Calculated properties

Formula, Symmetry, System, Functional, Remark, Substitutional energy [eV]
RuO2, P42/mnm, "Sn substituting for Ru, 1 in 8", PBEsol, -, -0.97
cubic Laves phase NbCo2, -, "zirconium atom occupying a niobium lattice site, 1 out of 8", PBE, -, -0.45
ZrTa2C3, P-3m1, "Ti substituting for Zr, 1 in 4", PBEsol, -, 0.22
In3P2Sb, "P3m1, no. 156", "sulfur atom occupying an antimony lattice site, 1 out of 4", PET-OMat-S+D3(BJ) (machine-learned potential), -, -1.21
chalcopyrite CuInS2, -, "manganese atom occupying a copper lattice site, 1 out of 8", PBE, -, 0.32
MgMnSeTe, "Pm, no. 6", "gallium atom occupying a manganese lattice site, 1 out of 8", RPBE, doubtful: it includes the strain energy of another functional's geometry, 0.24
BaAl2Si2O8, "P-3, no. 147", "tin atom occupying a silicon lattice site, 1 out of 6", SevenNet-l3i5+D3(BJ) (machine-learned potential), -, 5.24
2H-LaBr2, -, "scandium atom occupying a lanthanum lattice site, 1 out of 8", PET-OMat-S (machine-learned potential), doubtful: it includes the strain energy of another functional's geometry, 0.98
ordered Ga0.5Al0.5P, "P-4m2, no. 115", "silicon atom occupying a gallium lattice site, 1 out of 8", PET-OMAD-S (machine-learned potential), -, 0.35
Y4P2S3, "P-6m2, no. 187", "iodine atom occupying a sulfur lattice site, 1 out of 9", PBE, doubtful: it includes the strain energy of another functional's geometry, 2.24
covellite CuS, "P63/mmc, no. 194", "phosphorus atom occupying a sulfur lattice site (5-fold site), 1 out of 18", PBEsol, -, 1.12
BaAlSi, P-6m2, "Sr substituting for Ba, 1 in 8", r2SCAN, -, 0.07
MgCdSSe, "P3m1, no. 156", "copper atom occupying a magnesium lattice site, 1 out of 9", r2SCAN, doubtful: it includes the strain energy of another functional's geometry, 3.43
YNiAl, "P31m, no. 157", "lithium atom occupying a nickel lattice site (9-fold site), 1 out of 9", rSCAN, doubtful: it includes the strain energy of another functional's geometry, 1.21
IrS2, "Pa-3, no. 205", "ruthenium atom occupying an iridium lattice site, 1 out of 8", PBEsol, -, -0.76
KHg2, "Imma, no. 74", "lanthanum atom occupying a potassium lattice site, 1 out of 8", optB88-vdW, doubtful: it includes the strain energy of another functional's geometry, -0.17
GeSi4C, "P3m1, no. 156", "bismuth atom occupying a germanium lattice site, 1 out of 4", LDA, doubtful: it includes the strain energy of another functional's geometry, 2.43
VMoB4, Pmmm, "Nb substituting for V, 1 in 4", PBEsol, -, 0.10
ordered Ge0.1875Si0.8125, "Cm, no. 8", "phosphorus atom occupying a silicon lattice site (site 6 of 13), 1 out of 26", PBEsol, doubtful: it includes the strain energy of another functional's geometry, 0.13
SnPtS2Se2, P3m1, "Sb substituting for S (site 2 of 2), 1 in 8", PET-OMat-S (machine-learned potential), doubtful: it includes the strain energy of another functional's geometry, 1.41
ZrSn2SSe5, "P3m1, no. 156", "indium atom occupying a tin lattice site (site 2 of 2), 1 out of 8", r2SCAN+rVV10, doubtful: it includes the strain energy of another functional's geometry, 0.36
tetragonal SrTiO3, "I4/mcm, no. 140", "zirconium atom occupying a titanium lattice site, 1 out of 8", PBEsol, -, -0.33
Zn2SnSiO6, "R3, no. 146", "aluminum atom occupying a zinc lattice site (6-fold site), 1 out of 8", PBE, -, -1.90
Tl3VSe4, "I-43m, no. 217", "arsenic atom occupying a selenium lattice site, 1 out of 16", LDA, doubtful: it includes the strain energy of another functional's geometry, 2.02
AlSb, "F-43m, no. 216", "germanium atom occupying an antimony lattice site, 1 out of 16", r2SCAN, -, 0.98
CaCl2-type CaBr2, "Pnnm, no. 58", "iodine atom occupying a bromine lattice site, 1 out of 16", PBE+D4, -, 0.53
KBa4Sb3O, Fmmm, "Y substituting for Ba, 1 in 16", r2SCAN+D3(BJ), doubtful: it includes the strain energy of another functional's geometry, 0.41
Sc2Ge2S5, -, "chlorine atom occupying a sulfur lattice site (next to 3 Sc) in a sheet, 1 out of 20", PBEsol, -, -0.09
FeSi-type PtAl, -, "lead atom occupying an aluminum lattice site, 1 out of 16", PBE, -, 3.27
Ti7WC4, "R3m, no. 160", "boron atom occupying a carbon lattice site (next to 6 Ti), 1 out of 8", PBEsol, -, 1.30
HfSiO4, "P21, no. 4", "boron atom occupying a silicon lattice site (site 1 of 2), 1 out of 4", PBE, doubtful: it includes the strain energy of another functional's geometry, 4.16
LaPd2Ge2, "I4/mmm, no. 139", "strontium atom occupying a lanthanum lattice site, 1 out of 5", PBE, -, 0.81